Computed values

The (0001) surface of trigonal Te in P3121 (11.9 Å film) was studied in WC (remark: doubtful: it includes the strain energy of another functional's geometry), where its surface energy γ equals 0.40 J m-2.
Within GGA-PBEsol, the (110) surface of HfFeSe in F-43m (10.1 Å film) (remark: doubtful) is found to have a surface energy γ of 1.62 J m-2.
Within SevenNet-0 (machine-learned potential), the K1 Na1 Se1 (110) surface in F-43m (10.3 Å thick film) is found to have a surface energy γ of 0.20 J m-2.
the lithium gallium selenide (11-20) surface in R3m (4.1 Å thick film) was studied in optB88-vdW (remark: doubtful: it includes the strain energy of another functional's geometry), where its surface energy γ equals 0.36 J m-2.